Computed values

r2SCAN+rVV10 gives RbCaAs in P4/nmm a volume of 34 Å^3/atom.
r2SCAN+rVV10 gives LaAgC in C2/m a net spin moment of 0.0 μB per atom.
a fit to the RPA's screening (on r2SCAN's bands) gives BaZnBr4 in I41/a a range-separation parameter of the model dielectric function of 1.20 Å⁻¹.
Our DFT code (r2SCAN) gives AlSb, doped with 10^19.3 cm⁻³ Mg, grown at 900 °C with anion share 1 a log₁₀ of the free-hole density n_h in cm⁻³ of 19.30, a log10 of the solubility limit in cm⁻³ of 20.13 and a supersaturation (μ − μ_sat) of -0.413 eV.
RPBE predicts that Pd5InP(0 0 1) in P4/mmm has a C adsorption energy (RPBE) of 3.19 eV, a RPBE E_ad(CH3) of 1.12 eV and a RPBE adsorption energy of C relative to that of CH3 of 2.07 eV.
the study of doping limits (r2SCAN, against HSE06's band edges) gives ordered Ba0.75Sr0.25O in R-3m a lowest Fermi level attainable by p-type doping, referenced to the VBM of 0.48 eV and an n-type Fermi-level limit below E_C of -0.55 eV.
VASP (r2SCAN) gives InP with 1.1×10¹⁵ cm⁻³ Cd at +0.6% strain (remark: the next with an even envelope) an energy difference between the ground state and the next level of 28.2 meV.
r2SCAN+rVV10 gives LiZr2Te3(0001) in P63/mmc a surface energy of 0.6 J m⁻².
Our DFT code (PBE) gives Sc3Si5/Si (1/3 Al in plane 1, doping 1 × 10²⁰ cm⁻³) an electron barrier height of 0.268 eV, an interfacial separation energy of 2.60 J m⁻², a depth of the Fermi level in the slab's own bands of 0.00 eV and a log10 of the p-type contact resistance-area product of -8.14 Ω cm².
BEEF-vdW predicts that LiLaP in P63/mmc has a ΔH_f of -1.1 eV/atom.
r2SCAN+rVV10 gives BeCN2 in P21/c a volume of 7 Å^3/atom.
DFT-r2SCAN predicts that Hf2NbN3 in P-6m2 has a ΔH_f of -1.5 eV/atom.
VASP (PBEsol with hybrid band edges) gives magnesium-doped GaAs with a dopant concentration of 10^15.4 cm⁻³, annealed at 450 °C after growth at 625 °C, an anion share of 0.5 and a hydrogen partial pressure of 10^−1 bar (remark: in holes, at the solubility limit) a log₁₀ of the upper limit on doping in cm⁻³ of 17.97.
DFT-r2SCAN predicts that Ta2Os in P4/nmm has a volume of 17 Å^3/atom.
DFT-HSE06 predicts that YF3 in P-3c1 has a calculated E_g^dir of 10.02 eV.
DFT-r2SCAN gives NdPt3B in P4mm a ΔH_f of -1.0 eV/atom.
DFT-r2SCAN predicts that Ti5Sn3H8 in P4/mmm has a theoretical density of 5.53 g/cm3, an energy relative to competing phases of 31 meV atom⁻¹, a cohesive energy of 3.67 eV/atom and a DOS at E_F of 0.36 per eV per atom.
DFT-PBE gives the (210) surface of LaIr in Pm-3m a surface energy of 0.8 J m⁻².
DFT-r2SCAN gives Pb3TiO6 in R3 a volume of 14 Å^3/atom.
DFT-r2SCAN gives K2Li3InO4 in Ibam a theoretical density of 3.30 g/cm3, an energy relative to competing phases of 67 meV atom⁻¹ and a cohesive energy of 3.76 eV/atom.
DFT-r2SCAN predicts that Rb3Mg(PH2)2(PO4) in P-1 has a theoretical density of 2.45 g/cm3, an energy relative to competing phases of 14 meV atom⁻¹ and a cohesive energy of 3.77 eV/atom.
r2SCAN+rVV10 predicts that Pb2(BO3)Br in P321 has a maximum eigenvalue of the hole effective-mass tensor of 1.88 m_0, a splitting between the top two valence bands at the VBM of 1.00 eV, a minimum CB to CB+1 separation ΔE_min around the CBM of 1.25 eV and a minimum VB1–VB2 splitting over states near the VBM of 0.68 eV.
Our DFT code (r2SCAN) predicts that a crystal of WS2 grown at anion share 0.87 and a temperature of 1100 °C, with niobium doping of 10^20.3 per cm³ has a log₁₀ of the free-hole density n_h in cm⁻³ of 20.30 and a supersaturation (μ − μ_sat) of -0.414 eV.
DFT-r2SCAN predicts that TmCuIn in P-62m has a volume of 20 Å^3/atom.